Computed values

formula; space group; case; functional; remark; result
MnPt9Au2; P4/mmm; +1.5% biaxial strain in the (100) plane; optB88-vdW; -; magnetic moment 0.38 Bohr magnetons per atom
La2Rh3Hg; R-3m; -; DFT-HSE06; -; frequency of the lowest Γ-point optical mode (negative values denote imaginary frequencies) 25.57 cm⁻¹
Ti2SnMoS8; Pmm2; -; r²SCAN+rVV10; -; "density 3.887 g/cm3; mean NN distance 2.449 Å; length of lattice vector a 3.351 Å; lattice parameter b 12.10 Å; cell length c 5.974 Å; mean distance d_avg of the 6 nearest atoms from the Sn site 2.590 Å"
ordered W0.6Mo0.4; Fmmm; under uniaxial strain of +0.75% in the [001] direction; DFT-r2SCAN; -; "length of lattice vector a 3.158 Å; lattice parameter b 4.478 Å; cell length c 22.50 Å; density 15.51 g/cm3; mean NN distance 2.740 Å; minimum first-shell distance around W 2.740 Å"
neptunium antimonide; Fm-3m; -; MS-PBEl; -; heat of formation 0.07 eV/atom
NbW5Mo2; P42/mmc; -; PET-OMat-S (machine-learned potential); -; atomic volume 16.3 A^3/atom
W3Se2Te4; P3m1; uniaxially strained by +1.6% along [1-100], zero transverse strain; rev-vdW-DF2; -; me* 0.45 m_e
MgIn2S3; P-3m1; -; DFT-HSE06; -; theoretical energy band gap 0.00 eV
SrInVF6; P312; -; SevenNet-l3i5 (machine-learned potential); -; atomic volume 20.2 A^3/atom
Cr8Ir; I4/mmm; under uniaxial strain of +1.5% in the [001] direction; DFT-r2SCAN; -; mean transverse normal strain -0.379 %
Ca2SnPbAsP; P4mm; under biaxial strain of +2% in the (001) plane; DFT-HSE06; -; "DOS near EF (about ±0.2 eV) 0.215 states/eV per atom; E_strained − E_unstrained 7.897 meV atom⁻¹; mean in-plane stress σ∥ (positive = tensile) 2.156 GPa"
IrSn; P21/c; -; vdW-DF-C09; doubtful: it includes the strain energy of another functional's geometry; heat of formation -0.02 eV/atom
BaCo3Cu2; P6/mmm; -; DFT-r2SCAN; -; "shear sound speed (polycrystalline) 1.997 km/s; Debye temperature derived from elastic moduli 265.2 K"
Ba3SrAu2O; C2/m; under uniaxial strain of -1% in the [010] direction; vdW-DF-cx; -; DOS near EF (about ±0.2 eV) 0.751 states/eV per atom
K2TaBr6; Fm-3m; -; DFT-PBEsol; -; "DOS near EF (about ±0.2 eV) 0.855 states/eV per atom; arithmetic mean of the Voigt and Reuss shear moduli 7.42 GPa; isotropic Young's modulus in the Voigt–Reuss–Hill (VRH) scheme 19.13 GPa; elastic constant C11 21.69 GPa; elastic constant C12 11.76 GPa; elastic constant C44 9.73 GPa"
ordered Cd0.375Zn0.625S0.75Se0.25; P3m1; -; DFT-r2SCAN; -; heat of formation -0.85 eV/atom
scheelite lutetium niobate; -; -; DFT-PBEsol; -; me* 2.07 m_e
ordered AgIn0.5Al0.5STe0.5Se0.5; P1; -; PET-MAD-S 1.6 (machine-learned potential); -; heat of formation -0.63 eV/atom
Al5PAs3Sb; Imm2; Imm2 order with 40% unlike pairs; GFN1-xTB (tight binding); -; atomic volume 22.2 A^3/atom
C4H10N2Se4; P2_1/c; -; HSE06+D3(BJ); -; atomic volume 11.7 A^3/atom
ordered Si0.5Ge0.3Sn0.2; Cm; under uniaxial strain of -1.5% in the [001] direction; DFT-r2SCAN; -; theoretical min. direct gap 0.568 eV
Co2CuAl4; I4/mmm; -; DFT-HSE06; -; DOS near EF (about ±0.2 eV) 0.387 states/eV per atom
InSc2Al4N7; R3m; under biaxial strain of -2% in the (0001) plane; DFT-HSE06; -; theoretical energy band gap 2.58 eV
VNi5; Cmmm; under uniaxial strain of -3% in the [001] direction; DFT-r2SCAN; -; "distance from Ni to its farthest first-shell neighbor 2.543 Å; mean transverse normal strain 1.194 %"
Pd2Pt2Ni7; C2/m; -; PET-OMat-S (machine-learned potential); -; "arithmetic mean of the Voigt and Reuss shear moduli 72.63 GPa; isotropic Young's modulus in the Voigt–Reuss–Hill (VRH) scheme 194.1 GPa; Poisson's ratio (Hill) 0.336; vL (polycrystal) 4.923 km/s; shear sound speed (polycrystalline) 2.447 km/s; Debye temperature derived from elastic moduli 351.2 K"
FePd6Sb; P4/mmm; -; DFT-r2SCAN; -; magnetic moment 0.59 Bohr magnetons per atom
MnAu2Ag6; P-1; +2% uniaxial strain along [100], other dimensions held; DFT-PBEsol; -; "DOS near EF (about ±0.2 eV) 0.348 states/eV per atom; spin polarization P close to the Fermi level -19.24 %; max. atomic spin moment ms 4.130 Bohr magnetons; E_strained − E_unstrained 3.160 meV atom⁻¹; axial stress under uniaxial loading (tensile positive) 3.045 GPa"
TaMo2B2; P4/mbm; under biaxial strain of +1.6% in the (001) plane; HISS; doubtful; E_strained − E_unstrained 12.94 meV atom⁻¹
Ti3Ru4Zn; R-3m; -; PET-OMat-S (machine-learned potential); -; "arithmetic mean of the Voigt and Reuss shear moduli 78.74 GPa; isotropic Young's modulus in the Voigt–Reuss–Hill (VRH) scheme 208.3 GPa; elastic constant C11 303.1 GPa; elastic constant C12 145.0 GPa; elastic constant C13 141.4 GPa; elastic constant C33 300.2 GPa"
CaK2Se2; P-3m1; (10-10) plane strained biaxially by +1.6%, remaining dimensions unchanged; RS-DDH; -; theoretical min. direct gap 3.440 eV
AgC2N3; Pnma; at 6 GPa; DFT-PBEsol; -; me* 0.63 m_e
Y2PdZnO6; R-3; -; PBEsol+DMFT; -; "largest long-lived d-shell local moment in the paramagnetic state 0.000 Bohr magnetons; largest instantaneous d-electron local moment 1.104 Bohr magnetons"